First-principles data

Task: estimate the RPBE on rescaled r²SCAN geometries result for a free-standing [001] nanowire (d = 0.84 nm) of ZrSi2 (space group #63) (12 atoms per unit cell, composition Zr4Si8) (remark: not checked against measurements).
Answer: E − E_bulk per atom at 0 K 0.885 eV per atom and surface excess energy based on nominal area at 0 K 1.75 J/m^2

Q: What does PBEsol on rescaled r²SCAN geometries give for a free-standing [110] nanowire (d = 2 nm) of MoSi2 (space group #139) (106 atoms per unit cell, composition Mo36Si70) (remark: not checked against measurements)?
A: The excess energy with respect to bulk at 0 K with metallic molybdenum as the reference for surplus atoms is 0.441 eV per atom and the E_excess/A_nominal at 0 K (surplus atoms vs. metallic Mo) is 2.65 J/m^2.

Task: estimate the RPBE on rescaled r²SCAN geometries result for a free-standing (100) slab, 0.5 nm thick, of Al2Au (space group #225) (3 atomic layers, symmetric Al termination) (remark: not checked against measurements).
Answer: excess energy with respect to bulk at 0 K with metallic aluminum as the reference for surplus atoms 0.605 eV per atom and E_excess/A_nominal at 0 K (surplus atoms vs. metallic Al) 1.30 J/m^2

Q: What does PBEsol on rescaled r²SCAN geometries give for a free-standing (110) slab, 1.25 nm thick, of OsSi (space group #221) (6-layer slab) (remark: not checked against measurements)?
A: The E − E_bulk per atom at 0 K is 0.262 eV per atom and the surface excess energy based on nominal area at 0 K is 2.06 J/m^2.

Task: estimate the r2SCAN result for a free-standing (101) slab, 0.45 nm thick, of HfAl3 (space group #139) (D0₂₂ structure, 5 atomic layers, Al-terminated on both faces with the cut 0.90 Å above the next Al layer) (remark: not checked against measurements).
Answer: excess energy with respect to bulk at 0 K with metallic aluminum as the reference for surplus atoms 0.778 eV per atom and E_excess/A_nominal at 0 K (surplus atoms vs. metallic Al) 1.64 J/m^2

Task: estimate the r2SCAN result for a free-standing [10-10] nanowire (d = 0.44 nm) of Al3Pd2 (space group #164) (7 atoms per unit cell, composition Al4Pd3) (remark: not checked against measurements; partly reconstructed from the ideal cut; magnetic here, unlike the bulk, perhaps spuriously).
Answer: excess energy with respect to bulk at 0 K with metallic palladium as the reference for surplus atoms 1.417 eV per atom and E_excess/A_nominal at 0 K (surplus atoms vs. metallic Pd) 1.57 J/m^2

Q: What does PBEsol on rescaled r²SCAN geometries give for a free-standing [100] nanowire (d = 0.59 nm) of AlOs (space group #221) (6 atoms per unit cell, composition Al3Os3) (remark: not checked against measurements)?
A: The E − E_bulk per atom at 0 K is 1.769 eV per atom and the surface excess energy based on nominal area at 0 K is 3.09 J/m^2.

Task: estimate the r2SCAN result for a free-standing 1.15 nm diameter [100] nanowire of PtAl2 (space group Fm-3m) (36 atoms per repeat, as Al24Pt12) (remark: not checked against measurements; partly reconstructed from the ideal cut).
Answer: E − E_bulk per atom at 0 K 0.618 eV per atom and surface excess energy based on nominal area at 0 K 1.67 J/m^2

Q: What does r2SCAN give for a free-standing [110] nanowire (d = 0.47 nm) of TiAl3 (space group #139) (Al3Ti-type (D022), 6 atoms per axial period, composition Al4Ti2) (remark: not checked against measurements; partly reconstructed from the ideal cut; magnetic here, unlike the bulk, perhaps spuriously)?
A: The excess energy with respect to bulk at 0 K with metallic titanium as the reference for surplus atoms is 1.571 eV per atom and the E_excess/A_nominal at 0 K (surplus atoms vs. metallic Ti) is 1.89 J/m^2.

Task: estimate the r2SCAN result for a free-standing 0.74 nm thick (010) film of Ni2Si (space group Pnma) (4 atomic layers) (remark: not checked against measurements).
Answer: E − E_bulk per atom at 0 K 0.393 eV per atom and surface excess energy based on nominal area at 0 K 2.19 J/m^2